Computed values

r2SCAN+rVV10 predicts that ReBeON2H(0001) (space group R3m) (remark: may be polar) has a γ_surf of 2.01 J m⁻².